First-principles data

compound	method	remark	result
surface reaction SiH$_3$CH$_3$_ads → SiH$_2$CH$_3$_ads + H_ads on CoSi(100), Co/Si termination	harmonic transition-state theory on optB88-vdW//rev-vdW-DF2	the same calculation in rev-vdW-DF2 missed its lab check on barriers; it probably has a faster way to split	log10(k$_1$/s⁻¹), forward step, T = 200 °C 11.3; log10(k$_1$/s⁻¹), forward step, T = 300 °C 11.6; log10(k$_1$/s⁻¹), forward step, T = 400 °C 11.9; common logarithm of the rate constant of the back reaction in s⁻¹ per site, at 300 °C and unit coverages 9.9; log10 of the reactive sticking coefficient at 300 °C 0.0
surface reaction HCN_ads → CN_ads + H_ads on Al$_3$Sc(111), Al/Sc termination	harmonic transition-state theory on RPBE//rev-vdW-DF2	-	log10(k$_1$/s⁻¹), forward step, T = 200 °C 3.7; log10(k$_1$/s⁻¹), forward step, T = 300 °C 5.4; log10(k$_1$/s⁻¹), forward step, T = 400 °C 6.6; log10 of the reactive sticking coefficient at 300 °C -3.9